formula  symmetry  system  method  remark  result
gaseous InHI2  -  name: hydridodiiodoindium  PBE0-D3(BJ)//ωB97X-D3(BJ)  not checked against measurements; probably a little low, as the bonds to iodine come out too short  vertical electron affinity 0.68 eV; anion vertical detachment energy 2.62 eV
gaseous AlF3(py)⁻  -  doublet, anion of: trifluoro(pyridine)aluminium  ωB97X-D3(BJ)  -  zero-point energy 2.604 eV
•Si≡Si3 defect near the Al2O3/Si(001) interface  -  0.9 Å into the Si from interface 1, the upper (001) face of Si against Al2O3, total charge 0, reaction: Si-H → bare Si + H in a nearby bond  r2SCAN + harmonic transition-state theory  one path at one site in one model; the products have a lower arrangement; only H's modes are counted; no tunnelling; the same calculation in HSE06 missed its lab check  kinetic isotope effect on the reverse rate, hydrogen over deuterium (at 125 °C) 2.1; kinetic isotope effect on the reverse rate, hydrogen over deuterium (at 400 °C) 1.7
Hf(NH2)Cl3 adsorbed on Hf/N-terminated HfN(100)  -  -  r2SCAN+rVV10//rev-vdW-DF2  the same calculation in rev-vdW-DF2 missed its lab check; the program warned about an electronic state  formation energy (against Hf(s), HCl(g), NH3(g) and H2(g)) -10.03 eV
hexafluoroacetylacetone (enol) adsorbed on bare β-Ga2O3(010)  -  coverage 0.73 per nm², reacted: split into C5HO2F6 (on Ga and O) and H (on O), 1 O-H bond opened  ωB97M-V//r2SCAN+rVV10  not checked against measurements; the surface is metastable, as it has a lower form; other products may be lower  reactive adsorption energy from the gas (negative if exothermic) -3.41 eV
gas-phase abstraction Ni(tmeda)Cl2 + CH3 → Ni(CH3N(CH3)CH2CHN(CH3)CH3)Cl2 + CH4  -  tmeda: tetramethylethylenediamine  PW6B95-D3(BJ)//ωB97X-D3(BJ)  the same calculation in ωB97M-V missed its lab check on activation energies; spin-contaminated  activation enthalpy at 298 K (from separated reactants, doublet path) 31.0 kJ/mol
beta-Si3N4  P63/m  Re on Si's site, net spin 1 μB at charge -2 and 0 μB at charge -3  DD-r2SCAN  one charge is never the lowest (negative U); such barriers missed their lab check, and real ones can be far lower  classical capture barrier from the configuration-coordinate curves (electron capture at charge -2) 1.04 eV; Marcus capture barrier (electron capture at charge -2) 0.89 eV
interstitial N at the coincidence interface of Si-terminated CoSi2(111) with Ta-terminated WC-type TaN(0001)  -  one solute atom per 0.86 nm², matched at 7:12 surface cells, rotated by 10.9°, TaN strained by -2.2% and -2.2%  DFT-r2SCAN  this method missed its lab check; an idealized interface, with no sites tried inside the TaN; the conductor would break within itself first  Rice-Wang change in the work of separation per solute atom (negative if embrittling) (solute on the TaN fracture surface) -1.78 eV; change in the work of separation per area (solute on the TaN fracture surface) -0.33 J/m²
gas-phase reaction [Sr(OiPr)2]2 → 2 Sr(OiPr)2  -  -  a collision-limit estimate on PBE0-D3(BJ)  not checked against measurements  log10 of an upper bound on the high-pressure rate constant in s⁻¹ (200 °C) -5.8; log10 of an upper bound on the high-pressure rate constant in s⁻¹ (300 °C) -1.0; log10 of an upper bound on the high-pressure rate constant in s⁻¹ (400 °C) 2.4
non-crystalline HfO2 layer over a non-crystalline InGaZnO4 underlayer  -  model's only O atom bonded to four Zn in the amorphous InGaZnO4 in a stack  PBEsol on HSE06 geometries  atoms' shifts narrowly missed their lab check; one small model of the interface  initial-state O 1s binding-energy shift (relative to the mean line inside the amorphous InGaZnO4) -0.53 eV
gas-phase reaction Li(guan) → Li + guan  -  guan: N,N'-diisopropyl-2-dimethylamidoguanidinato  PBE0-D3(BJ)  -  shortest Li-N distance to the leaving ligand in the reactant 1.874 Å; longest Li-N distance to the leaving ligand in the reactant 1.878 Å; total Wiberg-Mayer bond order to the leaving ligand 0.32; Bader charge on the leaving ligand in the reactant -0.90 e; electronic dissociation energy to unrelaxed fragments 410 kJ/mol
pristine (100) surface of TiN  -  reaction Ru(PhEt)(Et-chd) → Ru(PhEt)* + Et-chd* (Ru(PhEt)(Et-chd) = (1-ethyl-1,4-cyclohexadiene)(ethylbenzene)ruthenium) at a full inhibitor layer of butanethiol (bound by BuSH → C4H9S* + ½ H2; 5.6 per nm²), less one molecule per cell,, 1.78 nm² supercell  r2SCAN+rVV10  not checked against measurements; a structure isn't fully relaxed; from a constrained structure, not a true saddle; the reference layer relaxed to a lower form  transition-state energy (relative to the separated reactants) 4.02 eV; activation barrier (from the adsorbed state) 4.65 eV; shift of the transition-state energy by the inhibitor (inhibited less uninhibited surface, each at its best site) 3.92 eV
bulk InAs (F-43m) in which 3.7% of the indium sites are occupied by silicon (impurity density 6.6×10²⁰ cm⁻³)  -  regular array of uncharged dopant atoms, r2SCAN+rVV10-optimized cell of the undoped host, spin-orbit effects omitted  LAK on r2SCAN geometries  the same calculation in HSE06 missed its lab check; the band is ill-defined at some k-points; the Fermi level is uncertain; the sampled k-points may miss some valleys  Fermi level above the valence band edge 1.714 eV; rise of the absorption edge 1.245 eV
La-doped layered hexagonal AlN (4.17% of cation sites, layers held flat)  -  zero external stress, random alloy modelled by one Al46La2N48 SQS  DFT-PBEsol  not checked against measurements  energy relative to the wurtzite phase 224.4 meV per formula unit
glassy SiO2  -  reaction Si-O + HF → Si-F + H-O of one molecule with one Si-O bond, for one 1.63 Å Si–O bond chosen for its low-energy transition state, attacked Si coordinated by 4 O, leaving O by 2 Si, Si–O–Si angle 125°  r2SCAN+rVV10  a learned potential made the glass  calculated gap of the cell at Γ (before the molecule comes) 6.23 eV; calculated gap of the cell at Γ (with the molecule beside it, before it reacts) 6.24 eV; calculated gap of the cell at Γ (at the transition state) 6.18 eV; calculated gap of the cell at Γ (in the product) 6.24 eV
amorphous 10:1:1 indium-gallium-zinc oxide  -  O atom (bonded to 3 In and 1 Ga; 3.06 Å from the defect) at an O vacancy (charge 0; the missing O was bonded to 2 In and 1 Ga; nearest metals Ga at 1.8 Å, In at 2.1 Å, In at 2.6 Å, In at 3.1 Å and In at 3.2 Å)  DFT-r2SCAN  not checked against measurements; a learned potential made the glass; it may ionize in a larger cell; with the core hole its sign may differ  initial-state O 1s binding-energy shift (relative to its element's mean in the defect-free film) 0.33 eV; initial-state O 1s binding-energy shift (relative to the same atom without the defect) 0.10 eV